Compound, System, Functional, Remark, Result
low-density non-crystalline InGaZnO4 (mass density 4.75 g/cm³), "O atom (neighbours Ga at 1.83 Å (which has 4 O), Zn at 2.00 Å (4 O), In at 2.06 Å (5 O)), non-defective cell, melt-quench realization 7", LAK ΔSCF on r2SCAN geometries, not checked against measurements; a learned potential made the glass, O 1s core-level binding energy shift relative to the O average in the defect-free film 0.15 eV
α-cristobalite SiO2(101) with 4.9 single silanols per nm², "O atom (in C2H6GaO; bonded to H and Ga; accepting an H bond from O) of the adsorbed product of the step O-GaEt2* + H2O → O-GaEt(OH)* + C2H6 (earlier: GaEt3 binds at O-H and loses Et as C2H6), coverage 0.61 per nm²", PBEsol ΔSCF on r2SCAN+rVV10 geometries, not checked against measurements; the product may have lower forms, O 1s binding energy shift relative to O bonded to 2 H in gas-phase H2O -2.22 eV